With DFT (r2SCAN), we obtain for Zr$_3$Rh$_4$Sn in Pm a number of 5p electrons per tin atom in filled states of 2.8 and a centroid of the occupied Sn 5p PDOS (E$_F$ = 0) of -3.62 eV.

With DFT (r2SCAN), we obtain for Ca2Pt3Ge2 in C2/m a spectral extent of optical hyperbolicity of 0.00 eV and an average interband contribution to Im(ε) in the 800–2500 nm range of 37.

With DFT (r2SCAN), we obtain for HfTiSbP in P6$_3$mc a mean Bader effective charge Q$_B$ of Hf of 1.63 e, a mean Bader effective charge Q$_B$ of Ti of 1.40 e, a mean Bader effective charge Q$_B$ of Sb of -1.17 e and a mean Bader effective charge Q$_B$ of P of -1.86 e.

Calculations on Pd4Ge in P-1 with DFT (r2SCAN) yield an elastic modulus c$_{44}$ of 36.2 GPa, an elastic modulus c$_{55}$ of 39.7 GPa, an elastic modulus c$_{66}$ of 45.3 GPa, an elastic modulus c$_{14}$ of 3.8 GPa, an elastic modulus c$_{15}$ of -19.9 GPa and an elastic modulus c$_{16}$ of 23.3 GPa.

Calculations on BaSrAs2 in P-62m with r²SCAN+rVV10 yield a Sr quadrupolar coupling constant C$_Q$ (absolute value) of 14.5 MHz and a highest ν$_{NQR}$(Sr) of 2.37 MHz.

Calculations on Hg$_3$TaSe$_2$F$_6$ in C2/m with hybrid DFT (HSE06) yield a calculated smallest valence-to-conduction band separation at the same k-point of 0.95 eV and a calculated energy gap including spin-orbit interaction of 0.55 eV.

With r²SCAN+rVV10, we obtain for Cs4AgIBr2 in P2/m a DOS effective mass m$_d$* of the conduction band of 0.86 m_e, an effective density of states for electrons at T = 300 K of 2e+19 cm⁻³, an energy separation to the next conduction band of 0.40 eV, a hole effective mass m$_p$* of 3.4 m_e, a valence band DOS mass of 4.9 m_e and an effective density of states for holes at T = 300 K of 2.7e+20 cm⁻³.

Calculations on CsBa2Ni2H11 in I4/mmm with DFT (r2SCAN) yield an E(VB) − E(VB−1) of 1.99 eV.

With DFT (r2SCAN), we obtain for Cu$_3$Sn in Pm-3m an electric field gradient V$_{zz}$ at Cu of -2.46 ×10²¹ V/m², an EFG asymmetry parameter η at the Cu site of 0.00, a Cu quadrupolar coupling constant C$_Q$ (absolute value) of 13.1 MHz, a highest ν$_{NQR}$(Cu) of 6.54 MHz and an electric field gradient V$_{zz}$ at Sn of 0.00 ×10²¹ V/m².

Calculations on Ba$_4$RuIr$_2$O$_{10}$ in Cmc2$_1$ with DFT (r2SCAN) yield a shortest Ru–O bond length of 1.90 Å, a shortest Ir–O bond length of 1.97 Å and a shortest Ba–O bond length of 2.55 Å.

With DFT (r2SCAN), we obtain for ZrNbRh$_6$ in P6$_3$/mmc a ΔH$_f$ of -0.65 eV atom⁻¹.

Calculations on Er$_2$HfS$_5$ in Pnma with DFT (r2SCAN) yield a mean Bader effective charge Q$_B$ of Er of 1.98 e, a mean Bader effective charge Q$_B$ of Hf of 2.25 e and a mean Bader effective charge Q$_B$ of S of -1.24 e.